Task: estimate the rev-vdW-DF2//r²SCAN+rVV10 result for MoO2Cl2 adsorbed on a full inhibitor layer of aniline (bound by aniline → C6H6N* + ½ H2; 4.3 per nm²) on NiAl (110), bare (slab cell with a surface area of 0.92 nm²) (remark: not checked against measurements; it binds more strongly between the inhibitors).
Answer: molecular adsorption energy (negative if bound) -0.35 eV

Task: estimate the transition-state theory on optB88-vdW//r²SCAN+rVV10 result for the reaction O-H* + Hf(OtBu)4 → O-Hf(OtBu)3* + tBuOH (Hf(OtBu)4 = tetrakis(tert-butoxo)hafnium) on (0001) face of 4H-SiC with a single OH on every outermost silicon (lateral cell area 1.80 nm², under 10 Pa of gas) (remark: r2SCAN+rVV10 missed its lab check on sticking probabilities; on the hexagonally stacked one of this polytype's two terraces).
Answer: log10 of the net turnover frequency in s⁻¹ at 150 °C, neglecting competing reactions 0.3, log10 of the net turnover frequency in s⁻¹ at 250 °C, neglecting competing reactions -1.1, log10 of the net turnover frequency in s⁻¹ at 350 °C, neglecting competing reactions -2.1 and log10 of the net turnover frequency in s⁻¹ at 450 °C, neglecting competing reactions -2.8

Q: What does optB88-vdW//r²SCAN+rVV10 give for HfCl4 adsorbed on a full inhibitor layer of bis(dimethylamino)dimethylsilane (bound by SiMe2(NMe2)2 → SiC4H12N* + C2H6N*; 1.3 per nm²) on distorted bare cubic TaN(100) surface (slab cell with a surface area of 1.54 nm²) (remark: not checked against measurements; its electronic state is in doubt; the ideal slab's distortion is peculiar to this cell)?
A: The molecular adsorption energy (negative if bound) is -1.53 eV.

Q: What does optB88-vdW//r²SCAN+rVV10 give for the reaction Mo(NtBu)2(NMe2)* + H2 → MoH(NtBu)2* + HNMe2 on O-bound bis(tert-butylimido)(dimethylamido)molybdenum fragment from the reaction of Mo(NtBu)2(NMe2)2 with surface O-H (byproduct HNMe2) on amorphous HfO2 having 6.7 OH per nm² (slab cell with a surface area of 2.39 nm²) (remark: not checked against measurements; one patch of a glass that a learned potential made)?
A: The saddle-point energy relative to the isolated reactants is 1.32 eV, the energy change of reaction from isolated reactants to adsorbed products is 0.01 eV, the ΔE_rxn (separated reactants → separated products) is 0.98 eV and the product desorption energy is 0.96 eV.

Task: estimate the r²SCAN+rVV10 result for the reaction Ru(tmm)(CO)3 → Ru(tmm)(CO)2* + CO (Ru(tmm)(CO)3 = tricarbonyl(trimethylenemethane)ruthenium) at a full inhibitor layer of aniline (bound by aniline → aniline*; 0.9 per nm²) on non-crystalline Al2O3 with an areal fluorine density of 7.2 atoms nm⁻² (slab cell with a surface area of 1.11 nm²) (remark: not checked against measurements; one patch of a glass that a learned potential made; the slab has a lower form).
Answer: energy change of reaction from isolated reactants to adsorbed products 0.84 eV and ΔE_rxn (separated reactants → separated products) 1.08 eV

Task: estimate the optB88-vdW//r²SCAN+rVV10 result for H2 adsorbed on TiN(111), with a full layer of O in the places of the next N, and H on one O in three, carrying the product of Ru(chd)(CO)3 → Ru(chd)(CO)2* + CO (slab cell with a surface area of 0.93 nm²) (remark: not checked against measurements).
Answer: molecular adsorption energy (negative if bound) -0.15 eV

Task: estimate the transition-state theory on r²SCAN+rVV10 result for tetrakis(ethylmethylamido)hafnium adsorbed on Si(100)(2×1) saturated with one OH/H pair per dimer (all OH on one side of the row) (slab cell with a surface area of 1.18 nm²) (remark: not checked against measurements; crowded by its periodic images).
Answer: Arrhenius E_des for intact molecular desorption at 250 °C 1.18 eV, log10 of the prefactor of molecular desorption in s⁻¹ at 250 °C 22.2, log10[k_des,mol (s⁻¹)] at 150 °C 8.0, log10[k_des,mol (s⁻¹)] at 250 °C 10.8 and log10[k_des,mol (s⁻¹)] at 350 °C 12.6

Task: estimate the RPBE//r²SCAN+rVV10 result for H2O adsorbed on a full inhibitor layer of isopropanol (bound by iPrOH → C3H7O* + ½ H2; 3.4 per nm²) on clean (111) facet of Cu (slab cell with a surface area of 1.48 nm²) (remark: r2SCAN+rVV10 missed its lab check on layers' densities and losses).
Answer: molecular adsorption energy (negative if bound) 0.16 eV

Task: estimate the transition-state theory on r²SCAN+rVV10 result for the reaction Ru(EtCp)2 → C14H17Ru* + H* (by C-H scission; Ru(EtCp)2 = bis(ethylcyclopentadienyl)ruthenium) at a full inhibitor layer of phenylphosphonic acid (bound by PhPO3H2 → PC6H6O3* + ½ H2; 1.9 per nm²), less one molecule per cell, on clean (0001) facet of Ru (lateral cell area 1.57 nm², under 10 Pa of gas) (remark: not checked against measurements; with estimated vibrations).
Answer: log10 of the net turnover frequency in s⁻¹ at 150 °C, neglecting competing reactions 4.2, log10 of the net turnover frequency in s⁻¹ at 250 °C, neglecting competing reactions 4.1 and log10 of the net turnover frequency in s⁻¹ at 350 °C, neglecting competing reactions 4.1

Q: What does transition-state theory on rev-vdW-DF2//r²SCAN+rVV10 give for the reaction O-H* + Ru(acac)3 → O-Ru(acac)2* + Hacac (Ru(acac)3 = tris(acetylacetonato)ruthenium) on non-crystalline RuO2 skin on Ru(0001) carrying 3.8 OH groups per nm² (native oxide of ruthenium, modelled) (lateral cell area 1.57 nm², under 10 Pa of gas) (remark: this method missed its lab check on sticking probabilities; its electronic state is in doubt; one patch of a glass that a learned potential made)?
A: The log10 of the net turnover frequency in s⁻¹ at 150 °C, neglecting competing reactions is -2.8, the log10 of the net turnover frequency in s⁻¹ at 250 °C, neglecting competing reactions is -3.1, the log10 of the net turnover frequency in s⁻¹ at 350 °C, neglecting competing reactions is -3.3 and the log10 of the net turnover frequency in s⁻¹ at 450 °C, neglecting competing reactions is -3.4.

Q: What does optB88-vdW//r²SCAN+rVV10 give for the reaction MoF6 → MoF6* (between the inhibitors) at a full inhibitor layer of ethanol (bound by EtOH → C2H5O* + ½ H2; 6.7 per nm²) on bare W(110) (1.48 nm² cell) (remark: not checked against measurements; the top may be a constrained point on the way into the layer)?
A: The saddle-point energy relative to the isolated reactants is -0.98 eV.

Q: What does transition-state theory on rev-vdW-DF2//r²SCAN+rVV10 give for MoCl5 adsorbed on α-cristobalite SiO2(101) with 4.9 OCH3 per nm² (1.63 nm² cell, gas at 10 Pa) (remark: not checked against measurements)?
A: The lg θ_eq for molecular adsorption at 250 °C, with no reactions considered is -8.7.

Q: What does r²SCAN+rVV10 give for the reaction C4H10O3P* → C4H9O3P + H* at a full inhibitor layer of butylphosphonic acid (bound by BuPO3H2 → PC4H10O3* + ½ H2; 4.8 per nm²) on clean (111) facet of Pt (slab cell with a surface area of 1.67 nm²) (remark: the reference surface relaxed to a lower form)?
A: The C–H separation at the saddle point for the bond that breaks is 1.79 Å, the C–Pt separation at the saddle point for the bond that breaks is 2.17 Å, the lower bound on the imaginary frequency of the transition state is 437 cm⁻¹ and the ZPVE contribution to the activation energy is -0.18 eV.

Task: estimate the transition-state theory on r²SCAN+rVV10 result for tetrakis(dimethylamido)hafnium adsorbed on a full inhibitor layer of (dimethylamino)trimethylsilane (bound by SiMe3(NMe2) → SiC5H14N* + ½ H2; 1.9 per nm²) on clean (111) facet of Ir (lateral cell area 1.59 nm², under 10 Pa of gas) (remark: not checked against measurements; with estimated vibrations).
Answer: lg θ_eq for molecular adsorption at 250 °C, with no reactions considered -7.5

Q: What does transition-state theory on r²SCAN+rVV10 give for the reaction Ru(EtCp)* + H2 → RuH(EtCp)* + H* (with that H on an atom that held the fragment) on amorphous Si3N4 with 4.3 NH2 and 4.3 NH per nm², carrying the product of N-H* + Ru(EtCp)(NC4H4) → N-Ru(EtCp)* + pyrrole (lateral cell area 1.16 nm², under 10 Pa of gas) (remark: not checked against measurements; a higher saddle may lie on the way; a lower path may exist; its edge-sharing tetrahedra may be unusually reactive; one patch of a glass that a learned potential made; the precursor's own reaction is doubtful; the slab has a lower form)?
A: The Arrhenius activation energy of the reaction from the adsorbed state at 250 °C is 0.88 eV, the log10 of the pre-exponential factor for the reaction from the adsorbed state in s⁻¹ at 250 °C is 10.4, the log10 of the surface reaction rate constant relative to the adsorbed state, k in s⁻¹, T = 250 °C is 2.0, the log10 of the backward rate constant (s⁻¹) at 250 °C is 4.1 and the base-10 logarithm of the per-site forward rate in s⁻¹ at 250 °C, assuming no reverse reaction is -5.7.

Q: What does r²SCAN+rVV10 give for the reaction MoF5* + H2 → MoHF4* + HF on amorphous WO3 with 4.1 OH per nm² (a model of tungsten's native oxide), carrying the product of MoF6 → MoF5* + F* (slab cell with a surface area of 1.46 nm²) (remark: an unconfirmed saddle; one patch of a glass that a learned potential made; the precursor's own reaction is doubtful)?
A: The lower bound on the imaginary frequency of the transition state is 904 cm⁻¹ and the ΔE_ZPE of the transition state with respect to the isolated reactants is 0.14 eV.